crystal  symmetry  functional  CBM effective mass [m0]
Rh3AlLi4O8  #166  r2SCAN meta-GGA  1.20
CuRbO  #139  r2SCAN meta-GGA  0.55